DFT results

compound, space group, case, functional, remark, surface energy [J/m2]
V8NH2(001) slab, C2/m, -, DFT (r2SCAN), -, 2.47
BaAg3Cd2(10-10) slab, P6/mmm, -, DFT (r2SCAN), -, 0.65
Mg4ThTi5O16(11-2) slab, Cm, -, DFT (r2SCAN), -, 0.82
LiMg2IO6(10-17) slab, R3, -, DFT (r2SCAN), may be polar, 1.05
C5A3 (Ca5Al6O14), -, (111)-oriented surface, DFT (r2SCAN), -, 1.28
Ti2WGa(110) slab, Fm-3m, -, DFT (r2SCAN), -, 2.26
Ti4AlGe7(116) slab, I-4m2, -, DFT (r2SCAN), -, 1.29
Zr3Ta2Ga3, P63/mcm, (10-11) surface, r2SCAN+rVV10, -, 2.54
Ca2AgSn2(001) slab, C2/m, -, DFT (r2SCAN), -, 0.70
ferroelectric LiTaO3(01-12) slab, -, -, DFT (r2SCAN), -, 1.07
NbWB(041) slab, Cmcm, -, DFT (r2SCAN), -, 3.59
half-Heusler LiGaSn, F-43m, (210) surface, r2SCAN+rVV10, -, 0.95